DFT results

* Ge(100)-(2×1), with one Br on each dimer atom, etch step (*Ge)2(*GeBr)GeBr + HF(g) → (*Ge)2(*GeBr)GeF + HBr(g) (HF replacing Br), 1.28 nm² cell: transition-state theory on rev-vdW-DF2//r²SCAN+rVV10 (remark: r2SCAN+rVV10 missed its lab check on barriers) log₁₀ of the barrier-crossing rate (s⁻¹ per free site) from the gas phase at 25 °C and 1 Torr -9.3, log₁₀ of the barrier-crossing rate (s⁻¹ per free site) from the gas phase at 250 °C and 1 Torr -4.0, log₁₀ of the barrier-crossing rate (s⁻¹ per free site) from the gas phase at 600 °C and 1 Torr -1.1, log10 of the forward rate constant (s⁻¹) at 25 °C, starting from the adsorbed reactant -2.8, log10 of the forward rate constant (s⁻¹) at 250 °C, starting from the adsorbed reactant 3.9
* α-cristobalite SiO2(101) with 4.9 NH2 per nm², etch step (*O)3Si(NH2) + HCl(g) → (*O)3SiCl + NH3(g) (HCl replacing NH2), 1.63 nm² cell: transition-state theory on HSE06-D3(BJ)//r²SCAN+rVV10 (remark: r2SCAN+rVV10 missed its lab check on barriers; a higher saddle may lie on the way; a lower path may exist; the saddle covers only a later part of the step; the surface is metastable, as it has a lower form) log₁₀ of the barrier-crossing rate (s⁻¹ per free site) from the gas phase at 250 °C and 1 Torr -3.2, log₁₀ of the barrier-crossing rate (s⁻¹ per free site) from the gas phase at 600 °C and 1 Torr -0.8